Within rev-vdW-DF2 on r2SCAN+rVV10 geometries, the reaction Si-O + H2S → Si-SH + H-O of one molecule with one Si-O bond in amorphous SiOCN with 11% H (modelled as Si40O40N18C10H14) (at one 1.66 Å bond picked as typical, with the attacked Si bonded to 2 O, 1 N and 1 C, and the leaving O to 2 Si at an angle of 120° to the bond) (remark: barely checked against measurements; the glass is a bond-switching model; probably about 0.2 eV too low, to judge by coupled cluster on molecules; the attacked bond doesn't fully break) is found to have an ETS (vs. free gas + empty glass) of 2.37 eV and an activation energy Ea from the lowest-energy pre-reaction state at the bond of 2.22 eV. PtOCp adsorbed on Pt(111) was studied in rev-vdW-DF2 (remark: an adsorbate's ring lies on the surface, and has nearly left its metal), where its net charge of the adsorbed species by Bader analysis equals -0.25 e, its ΔΦ_ads at an area of 1.29 nm² per adsorbate equals -0.96 eV and its highest harmonic vibrational frequency of the adsorbate equals 3097 cm^-1. MoPt2-type Pt2W was studied in TASK (remark: not checked against measurements), where its AFS (sum of spin-up and spin-down) equals 34.3 Å⁻², its average Fermi velocity equals 7.06 ×10⁵ m/s and its density of states at the Fermi level equals 0.530 states/(eV atom). Within ωB97M-V/SMD//B3LYP-D4, the rupture of the Si–Si bond in SiH2F-SiH3 (a cluster representing silicon) by hydrolysis in aqueous medium with NH3 as promoter (with 3 extra explicit water molecules and 1 M etchant, via an associative route) (remark: this method missed its lab check; in ωB97M-V/SMD it lies below a neighboring minimum, so is no barrier from that side) is found to have a free energy of the H-transfer transition state TS3 relative to the isolated reactants at 25 °C of 25.5 kJ/mol. The nearest metal to an H on metal at interstitial H (charge -1) in a-InGaO (In:Ga = 2:1) was studied in HSE06 ΔSCF on r2SCAN geometries (remark: not checked against measurements; a learned potential made the glass; without the cell's charged background, about 0.2 eV higher per unit of positive charge; some sites aren't minima in HSE06; some sites include a lasting rearrangement of the glass; most sites probably have a lower form), where its Ga 2p core-level shift (CLS) averaged over 11 Ga sites and referenced to the mean Ga binding energy in the defect-free film equals -0.36 eV, its Ga 2p CLS (min. of 11 Ga sites, site BE minus average Ga BE in the defect-free film) equals -0.69 eV, its XPS binding-energy shift of Ga 2p from the gallium average in the defect-free film (highest value among 11 sites where the probed atom is Ga) equals -0.04 eV, its average Ga 2p BE shift for the 5 sites with 3 O and 1 H nearest neighbors (vs. the Ga mean in the defect-free film) equals -0.36 eV and its average Ga 2p BE shift for the 5 sites with 4 O and 1 H nearest neighbors (vs. the Ga mean in the defect-free film) equals -0.32 eV. Mg at the symmetric [1-210] tilt grain boundary with (10-13) boundary plane in hcp Ru (one impurity atom per 0.67 nm²) was studied in r2SCAN (remark: this method missed its lab check), where its energy change on moving the solute from a substitutional site in bulk Ru to the most stable segregation site equals -0.66 eV. Within r2SCAN+rVV10, hydroxyl-covered MgO(111) with a starting bridging OH coverage of 13.1 nm⁻², after ligand exchange of 9.8 OH per nm² for Br (lateral cell area of 0.92 nm²) (remark: a rebuilt layer, which a real surface needn't reach) is found to have a number of broken back bonds per cell of 7. Within r2SCAN, interstitial hydrogen in amorphous indium silicon zinc oxide (In:Si:Zn = 3:1:2) (remark: a learned potential made the glass; not checked against measurements; the RPA puts such levels lower in energy) is found to have an inter-sample SD of the (+1/-1) defect transition level from each charge state's minimum-energy site (non-hydride configurations excluded at q = -1) of 0.14 eV. Within optB88-vdW//rev-vdW-DF2, the reaction Si2H6* → SiH3SiH2* + H* on Si-terminated MnP-type RhSi(011) (axes b < a < c) precovered with 4.4 PF3 per nm² (simulation cell of 1.58 nm² in the surface plane) (remark: not checked against measurements; an adsorbed state may be short-lived) is found to have a ΔrE for separately adsorbed species of -0.22 eV. an isolated Cr adatom at a close-packed step edge of Rh(100) was studied in RPBE (remark: functionals disagree on its spin), where its energy at the lower step edge relative to the terrace equals -0.390 eV. Ni at an interstitial site in cristobalite-like germanium diselenide (I-42d) was studied in HSE06 (remark: a lower state may be missing; a charge may not be stable; a further charge may be stable; this method missed its lab check), where its q_max (stable charge states) equals 2 e. Within HSE06, Cu at an interstitial site adjacent to an Y atom occupying a Hf lattice site in monoclinic hafnium oxide (charge -1, spin 1/2, about C1 symmetry, nucleus: O with 1 Cu at 1.97 Å and 3 Hf at 2.12 to 2.16 Å, 1.97 Å from the atom with the most spin) (remark: this charge is never the stable one) is found to have a principal component of A(¹⁷O) with the smallest absolute value of -18.0 MHz, a principal component of A(¹⁷O) with the second-largest magnitude of -18.4 MHz, a largest-magnitude principal value of the ¹⁷O hyperfine tensor of -54.2 MHz and an A_iso^core(¹⁷O) of 9.64 MHz. Fe on Y's site in cubic Y2O3 (Ia-3) (on the Y site with 6 O neighbours at a mean 2.28 Å, net spin 3 μB at charge +2 and 4 μB at charge +1) was studied in DD-r2SCAN (remark: such values missed their lab check), where its vertical emission energy for recombination of a conduction band electron with the defect in charge state +2 equals 4.62 eV. An ordered monolayer of the thiol C6H6S (R-SH → RS* + ½ H2, R = phenyl) on clean NiAl(110) surface (4.33 molecules/nm², 2 per cell) was studied in rev-vdW-DF2, where its avg. no. of bonds to substrate equals 3 per molecule, its average S(molecule)–Ni(surface) bond distance equals 2.26 Å and its average S(molecule)–Al(surface) bond distance equals 2.47 Å. an adlayer of atomic F on Al-terminated Ni2Al3(10-11) (1.21 nm² cell) was studied in r2SCAN+rVV10//rev-vdW-DF2 (remark: not checked against measurements; the surface itself rearranges), where its average formation energy per adsorbate at a coverage of 6.6 nm⁻², relative to gas-phase F2 equals -4.89 eV, its average formation energy per adsorbate at a coverage of 8.3 nm⁻², relative to gas-phase F2 equals -4.87 eV, its average formation energy per adsorbate at a coverage of 10.8 nm⁻², relative to gas-phase F2 equals -4.84 eV, its average formation energy per adsorbate at a coverage of 12.4 nm⁻², relative to gas-phase F2 equals -4.82 eV and its average formation energy per adsorbate at a coverage of 17.4 nm⁻², relative to gas-phase F2 equals -4.73 eV. Within r2SCAN, a Si vacancy near the interface of pseudomorphic Ge on Si(001) (2.1 Å into the Si from interface 1, at a site bonded to 4 Si, Fermi level at the VBM of Ge, against Si) (remark: one site in one model; a nearby site is lower; a lower state of another sort isn't counted; not checked against measurements) is found to have an E_form(q = 0) of 3.76 eV. Si-site S complexed with H in the vicinity of the Si(001)–Si3N4 interface (in the silicon, 3.3 Å away from interface 1) was studied in HSE06 (remark: one site in one model), where its net magnetic moment (spin only) in charge state +3 equals 0.00 μB. the product complex for the gas-phase ligand-exchange reaction VOCl3 + AlI3 → VOCl2I + AlClI2 (calculated as a singlet) was studied in ωB97X-D3(BJ), where its r(V–Cl) of the scissile bond equals 3.68 Å, its Mayer bond order of the V–Cl bond broken in the reaction equals 0.05, its r(Al–I) of the scissile bond equals 4.08 Å, its Mayer bond order of the Al–I bond broken in the reaction equals 0.00, its V-I internuclear distance for the bond formed in going from reactants to products equals 2.41 Å and its Mayer bond order for the vanadium–iodine bond established in the course of the reaction equals 1.46. the gas-phase dissociative ionization e⁻ + Si(SiMe3)Cl3 → Si(SiMe3)Cl2 + Cl⁺ + 2 e⁻ was studied in CCSD(T)//ωB97X-D3(BJ) (remark: not checked against measurements), where its thermochemical reaction threshold ΔE(0 K) equals 17.53 eV. Within PBE0-D3(BJ)//ωB97X-D3(BJ), the gas-phase abstraction Ru(CH2CHCH2)2(cod) + CH3 → Ru(cyclo[CH2CH2CHCHCH2CHCHCH])(CH2CHCH2)2 + CH4 (cod: 1,5-cyclooctadiene) (remark: the same calculation in ωB97M-V missed its lab check on activation energies) is found to have a ΔH‡(298 K) relative to separated reactants on the doublet surface of 18.6 kJ/mol. Within PBEsol, the band of the Ga-O stretch of OH bonded to Ga (the higher in wavenumber of 2 such; one mode per cell) at the reacting site before the step O-H* + Si(OEt)4 → O-Si(OEt)3* + EtOH on amorphous InGaZnO4 surface carrying 6.9 × 10¹⁴ OH/cm² (lateral cell size 1.2 nm²) (remark: not checked against measurements; one small patch, and a learned potential made the glass) is found to have an infrared intensity I⊥ (per cell, field perpendicular to the surface plane) of 23 km/mol. Within HSE06, Cl on O's site next to Sc on Zr's site in monoclinic ZrO2 (P21/c) (charge -1, spin 1/2, on the O site with 3 Zr at a mean 2.09 Å, about C1 symmetry, nucleus: Zr with 7 O at 2.07 to 2.28 Å, 3.14 Å from the atom with the most spin) (remark: not checked against measurements) is found to have an e²qQ/h (⁹¹Zr) of -9.27 MHz and a nuclear quadrupole coupling asymmetry η of 0.71. Within transition-state theory on r2SCAN+rVV10 with RPBE's prefactor, an isolated Al adatom on Ni(111) under 1.5% biaxial tensile strain (remark: not checked against measurements) is found to have a hopping rate per path in the easiest direction at 25 °C of 9.1e+10 s⁻¹. A P atom occupying a Si lattice site in sinoite (disilicon dinitride oxide) (total magnetic moment 1 μB for q = -2 and 0 μB for q = -3, metastable configuration at q = -2) was studied in r2SCAN (remark: it has rearranged away from the named sites; one charge is never the lowest (negative U); such energies were too low in their lab check), where its vertical photoionization energy for electron emission from charge state -3 equals 1.78 eV and its vertical PL energy, valence band hole captured by the defect at q = -3 equals 3.85 eV.